Computed values

When a neutral B vacancy (site 2 of 4) in FeNi5B6 [Amm2] (36-atom cell) is calculated with PBEsol+DMFT, the maximum dynamically screened moment of a d shell in the paramagnetic state is 0.792 μ_B and the largest instantaneous d-electron local moment is 1.849 μ_B.
When Si substituting for P in NiPSe3 [C2/m] (1 in 6) is calculated with PBEsol+DMFT (remark: not the ground state), the maximum dynamically screened moment of a d shell in the paramagnetic state is 1.656 μ_B and the largest instantaneous d-electron local moment is 1.787 μ_B.
When an ultrathin sheet of Cr1 In1 S3 [Cmc2<sub>1</sub>, #36] (2 layers) is calculated with PBEsol+DMFT, the maximum dynamically screened moment of a d shell in the paramagnetic state is 3.151 μ_B and the largest instantaneous d-electron local moment is 3.353 μ_B.
When Al1 Au5 Mn1 [P4/mmm, #123] is calculated with PBEsol+DMFT, the maximum dynamically screened moment of a d shell in the paramagnetic state is 3.924 μ_B and the largest instantaneous d-electron local moment is 3.994 μ_B.